Simulation summary

compound	symmetry	case	functional	result
CdI2-type IrTe2	-	-	optB86b-vdW	E_f -0.2 eV per atom
tetragonal BaPd4Bi2	I4/mcm, no. 140	-	Eliashberg theory (on r2SCAN's linear response, with PBEsol's spin-orbit correction)	linear specific heat coefficient γ_el (r2SCAN, incl. any SOC correction) 18.17 mJ/(mol K²); superconducting transition temperature from anisotropic Eliashberg theory in r2SCAN, including any correction for spin-orbit coupling 2.7 K; EPC constant λ 0.88; superconducting T_c within the isotropic approximation to Eliashberg theory 2.6 K; r2SCAN Fermi-surface spread of the superconducting gap Δ_k, including any spin-orbit correction 25 %; clean-limit London penetration depth (r2SCAN, with any spin-orbit correction) 77 nm
orthorhombic Pd2PtAg	Cmmm, no. 65	pair: Ag Pt	PET-MAD scaled to rev-vdW-DF2, in a cluster expansion on structures that the potential relaxed and DFT didn't	order–disorder temperature T_OD from a cluster expansion fitted to ML-potential energies and scaled to DFT 1130 K; complete disordering temperature (MLIP-based cluster expansion, scaled to DFT) 1200 K; antisite defect fraction x_AS(1000 K) from a DFT-scaled MLFF cluster expansion 8.5 %; DFT-scaled ordering energy (ML potential cluster expansion) 34 meV/atom
LiNbO3-type ZnSnO3	R3c	temperature: 300, mass of: Zn, mass: 6.9	Boltzmann equation in r2SCAN, with Zn's mass set to 6.9	share of κ_lat due to interband phonon tunnelling at room temperature (r2SCAN, Boltzmann equation, mass substitution on one element) 2.93 %; Γ_4ph/Γ_total of heat-carrying phonons at room temperature (r2SCAN, BTE, mass of one element changed) 9.0 %; phonon MFP at 50% κ_L accumulation at room temperature from the r2SCAN BTE with the atomic mass of one element modified 64.0 nm; lattice thermal conductivity along the a axis at room temperature from the Boltzmann transport equation in r2SCAN with the atomic mass of one element changed 11.54 W m⁻¹ K⁻¹; phonon thermal conductivity along the b axis at room temperature from r²SCAN Boltzmann transport calculations with the mass of one atomic species modified 11.54 W m⁻¹ K⁻¹; phonon thermal conductivity in the c direction at room temperature from the BTE with r2SCAN force constants and one element assigned a different mass 12.82 W m⁻¹ K⁻¹
tetragonal AgBTe2	I-42d, no. 122	-	r2SCAN meta-GGA	E_f 0.1 eV per atom
orthorhombic BaNiAl4	Pmma, no. 51	-	r2SCAN meta-GGA	attenuation length at a wavelength of 30.4 nm from time-dependent DFT 77.0 nm; attenuation length at a wavelength of 58.4 nm from time-dependent DFT 21.2 nm; TDDFT reflectance at 30.4 nm 0.25 %; TDDFT reflectance at 58.4 nm 2.6 %
Ca2VO3	P-3m1	-	r2SCAN, with HSE06's ε∞	static relative permittivity 11
tetragonal BaAgO2	P4/mmm, no. 123	-	phonons alone in r2SCAN, at 300 K	electron mean free path λ at room temperature (r2SCAN, with any SOC correction) 10.7 nm; intrinsic (phonon-limited) resistivity ρ_e-ph at room temperature (r²SCAN plus SOC correction, if any) 23.34 μΩ-cm